First-principles data

r2SCAN gives an O atom (bonded to 1 In, 1 Ga and 1 Zn; 3.92 Å from the defect) at interstitial H (charge +1; as a hydroxyl; nearest metals Zn at 2.4 Å, In at 2.5 Å, In at 2.7 Å, In at 2.7 Å and Zn at 3.6 Å) in a-InGaZnO$_4$ at a low density of 5.24 g/cm³ (remark: such values missed their lab check; a learned potential made the glass) a nuclear quadrupole coupling constant C_Q of ¹⁷O of 4.80 MHz and an electric field gradient asymmetry parameter of 0.80.